ordered Cd0.2Hg0.6Zn0.2S (R3m), pressure: 2 GPa by DFT (r2SCAN) (remark: without LO-TO splitting) → highest optical phonon frequency at Γ 335 cm⁻¹
LaSc3S4 (Pm-3m), (001) plane strained biaxially by +0.75% by HSE12 (remark: without LO-TO splitting) → highest optical phonon frequency at Γ 393 cm⁻¹
Ge5Si2C (Cmm2), at 8 GPa by DFT (PBEsol) → frequency of the lowest Γ-point optical mode (negative values denote imaginary frequencies) 68.70 cm⁻¹
TiIr (Cmcm) by AM05 (remark: doubtful: it includes the strain energy of another functional's geometry) → heat of formation -0.84 eV per atom
ordered Mg0.4Zn0.6Te (I-4m2), uniaxially strained by +1.5% along [110] by hybrid DFT (HSE06) → calculated direct band gap 2.424 eV
ordered SnPtS3.5Te0.5 (Cm) by SCAN+rVV10 (remark: doubtful: it includes the strain energy of another functional's geometry) → heat of formation -0.52 eV per atom
LiZrSe2 (P-3m1), uniaxially strained by +0.75% along [0001] by DFT (PBEsol) → DOS within ~0.2 eV of EF 0.389 states/eV per atom, average vF 5.379 10⁵ m/s, strain energy per atom 0.258 meV atom⁻¹, σ_uniaxial (tensile > 0) 0.606 GPa
PbHg4Se2Te3 (I-4m2) by r2SCAN+rVV10 → volume per atom 34.5 Å3/atom